| Compound | Space group | Functional | Shear modulus μ [GPa] | E [GPa] | ν | Density [g/cm3] | Bulk modulus [GPa] | Universal elastic anisotropy (A_U) |
|---|---|---|---|---|---|---|---|---|
| Al₂Ba₃Ge₄ | C2/m, no. 12 | r²SCAN | 32.9 | 79.9 | 0.21 | 5.14 | 46.1 | 0.52 |